DFT results

We ran B3LYP-D4/C-PCM with 12 explicit outer waters on [Y(C$_3$H$_2$O$_4$)(OH)(H$_2$O)$_4$] dissolved in water (pentagonal bipyramidal, singlet, ligand bound by 2 carboxyl O; ligand, in any protonation state: malonate) and found that its average Y–O(carboxyl) bond length is 2.318 Å, its average yttrium–hydroxide bond distance is 2.260 Å, its mean Y–O(water) bond distance is 2.397 Å, its number of H-bonds donated by the solute to the outer waters is 8 and its number of hydrogen bonds accepted from outer-sphere water molecules is 6.